Computed values

Compound, Space group, System, Theory, Remark, Result
Y3Cu3PdGa4, No. 44, -, DFT-PBEsol, -, V/N 18 Å^3/atom
RbNa4I5, C2/m, -, DFT (LDA), doubtful: it includes the strain energy of another functional's geometry, formation energy -1.7 eV atom⁻¹
corundum-type In2O3, R-3c, "(11-20) surface, 5.5 Å film", DFT-HSE06, -, mean nearest-neighbour distance 2.070 Å; extent of the slab's atomic coordinates along the surface normal 4.764 Å; min. internuclear distance 2.000 Å
Hg3S2Se, No. 9, "(010) surface, 12.7 Å film", HISS, -, E_vac − E_CBM 4.8 eV
HgZn2Te3, No. 44, -, MACE-MPA-0 (machine-learned potential), -, bulk elastic modulus 40 GPa
Ta2V3W, No. 166, "neutral Ta monovacancy, 24-atom cell", DFT-PBEsol, -, density of states within about 0.4 eV of the Fermi energy 0.998 states/eV per atom
ordered Cd0.75Zn0.25S, No. 160, "(11-20) surface, 10.1 Å film", DFT-PBEsol, -, calculated band-gap energy 1.7 eV
AuSnSb, No. 156, "neutral Sb monovacancy, 27-atom cell", r²SCAN+D3(BJ), -, density of states within about 0.4 eV of the Fermi energy 0.464 states/eV per atom
As2O3, C2, -, DFT (LDA), -, directional harmonic mean hole mass ⟨1/mh*⟩⁻¹ 1.273 mₑ
CsMg2Zn2As3, No. 47, "Au on the Zn site, 1 in 8", DFT-r2SCAN, -, substitutional energy 0.8 eV
Cr3Si-type V3Pt, -, "Cu on the Pt site, 1 in 8", AM05, -, density of states within about 0.4 eV of the Fermi energy 1.246 states/eV per atom
Ni2Mo3O8, P63mc, "Fe substituting for Ni (4-fold site), 1 in 4", DFT-r2SCAN, doubtful: a label or description may not fit the structure that was computed, density of states within about 0.4 eV of the Fermi energy 0.206 states/eV per atom; near-EF spin polarization -79.10 %; net spin magnetisation per cell 10 μB; largest local spin magnetic moment μ_spin 3.870 μB
sodalite-type Ca4Al6O13, -, "Cu on the Ca site, 1 in 8", r²SCAN+D3(BJ)-ATM, -, net spin magnetisation per cell 1 μB; largest local spin magnetic moment μ_spin 0.696 μB
NaN3, No. 12, -, DFT-r2SCAN, -, calculated band-gap energy 4.5 eV
AsSb3P2, No. 8, -, HSE06+D3(BJ), -, calculated band-gap energy 0.5 eV
TaAu2Cu, No. 123, "(110) surface, 6.2 Å film", DFT-PBEsol, -, density of states within about 0.2 eV of the Fermi energy 0.567 states/eV per atom
InGa3Al3As7, No. 160, "neutral Al antisite on the As site (site 3 of 7), 42-atom cell, from the pure elements", DFT-HSE06, doubtful: it includes the strain energy of another functional's geometry, energy of formation 3.2 eV
Ag2AuVS4, No. 121, "(100) surface, 11.1 Å film", DFT-PBEsol, -, E_vac − E_CBM 5.5 eV
HfNb5C3N3, P3m1, "neutral C vacancy (site 3 of 3), 48-atom cell", DFT-PBEsol, -, density of states within about 0.4 eV of the Fermi energy 0.342 states/eV per atom
InSn5, Cmmm, "(010) surface, 14.4 Å film", DFT-r2SCAN, doubtful, work function Φ 4.2 eV
Cs3Ag2Cl3Br2, No. 69, "I on the Cl site (next to 6 Cs), 1 in 9", r²SCAN+rVV10, -, substitutional energy 0.5 eV
GdSi, -, "(010)-cut slab, about 8 Å thick, with Ti for the outermost Gd", DFT-PBEsol, -, net spin moment 1.8 Bohr magnetons per atom
La2FeAlO6, No. 87, "neutral Al monovacancy, 40-atom cell, from the pure elements", DFT-r2SCAN, not the ground state, energy of formation 8.4 eV
Mg2YGa4, No. 15, "(001) surface, 8.7 Å film", HISS, -, calculated band-gap energy 0.0 eV
Ba2SrAu6, No. 191, -, HISS, -, calculated band-gap energy 0.0 eV
HfTi2C2N, No. 107, -, MS-PBEl, doubtful: it includes the strain energy of another functional's geometry, formation energy -1.2 eV atom⁻¹
Fe13CoIr2, No. 123, -, PET-OMat-S (machine-learned potential), -, Voigt–Reuss–Hill shear modulus 86.59 GPa; modulus of elasticity (Hill average) 218.7 GPa; elastic stiffness c11 233.4 GPa; elastic stiffness c12 118.6 GPa; elastic stiffness c13 112.3 GPa; elastic stiffness c33 229.7 GPa
Ti4MoN4, I4/m, -, DFT-r2SCAN, -, formation energy -1.6 eV atom⁻¹
LiTlZnSe2, No. 12, "(010) surface, 6.2 Å film", DFT-r2SCAN, -, ionization energy 5.2 eV
SrZnSn2, P21/m, "(010) surface, 11.3 Å film", DFT-r2SCAN, -, mean nearest-neighbour distance 2.892 Å; extent of the slab's atomic coordinates along the surface normal 9.772 Å; min. internuclear distance 2.618 Å
Pd2AsTe, P21/c, "(010) surface, 9.7 Å film", DFT-r2SCAN, -, density of states within about 0.2 eV of the Fermi energy 0.544 states/eV per atom
Y8CuAs3Te4, R-3m, "P substituting for Te (site 1 of 2), 1 in 8", DFT-PBEsol, doubtful: it includes the strain energy of another functional's geometry, substitutional energy -0.2 eV